formula, symmetry, system, theory, remark, result
Ta2NbSi6, C222, -, PBE, -, mean nearest-neighbour (NN) distance of niobium for a coordination number of 10 2.713 Å
WMoS2Te2, P-6m2, "Br substituting for S, under -1.6% of biaxial strain in the (0001) plane (on the ordered crystal's own axes), 1 in 8", LDA, doubtful: it includes the strain energy of another functional's geometry, energy of substitution 0.94 eV
SnGeSb4Te8, C2/m, "2D sheet, 1-layer", vdW-DF-cx, -, formation energy from the elements -0.10 eV per atom
AgBiPCl, R3m, -, LDA, -, theoretical Eg^dir 1.206 eV
Cu2TlTe2, I4/mmm, "neutral native Cu interstitial, vs. pure elements, 25 atoms/cell", PET-OMAD-S (machine-learned potential), -, formation energy 0.27 eV
Au3Cu3Sn5Bi, P3m1, "Ag substituting for Au (site 2 of 3), 11.1% Ag", PBEsol, -, density of states within about 0.4 eV of the Fermi energy 0.360 states/eV per atom
dimanganese antimonide (100), P4/nmm, thickness t = 9.7 Å, PBEsol, not the ground state, γ_surf 1.46 J m⁻²
AgAlSeTe, I212121, "neutral antisite Al on the Te sublattice, vs. pure elements, 32 atoms/cell", SevenNet-0 (machine-learned potential), -, formation energy 2.13 eV